{"formula": "InSi2N3", "sg": "Cmc21", "xc": "r2SCAN meta-GGA", "bulk modulus B [GPa]": 201}
{"formula": "MnCo4Ge6", "sg": "I-42m", "xc": "r2SCAN meta-GGA", "bulk modulus B [GPa]": 146}